Compound & Symmetry & Functional & Magnetization M [μ_B/atom] \\
\hline
AsFeNi & P4/nmm, #129 & r2SCAN & 0.89 \\